First-principles data

MACE-MPA-0 (machine-learned potential) predicts that CsAsS2 in R-3m has a lowest zone-center optical phonon frequency (negative if imaginary) of -99.08 1/cm.
optB86b-vdW predicts that PtSi2 in No. 225 (remark: without LO-TO splitting) has a highest Γ-point phonon frequency of 295 1/cm.